Simulation summary

hexagonal zinc oxide (P63mc, No. 186), wurtzite-type, sheared along [-1-123] on (11-22) with the remaining stresses relaxed to zero by r2SCAN meta-GGA → separation of the zinc–oxygen neighbours most extended by the load when sheared to 17.5% strain 1.986 Å, separation of the zinc–oxygen neighbours most extended by the load when sheared to 21% strain 1.993 Å, separation of the zinc–oxygen neighbours most extended by the load when sheared to 24.5% strain 1.999 Å, separation of the zinc–oxygen neighbours most extended by the load when sheared to 26.2% strain 2.003 Å, separation of the zinc–oxygen neighbours most extended by the load when sheared to 28% strain 2.007 Å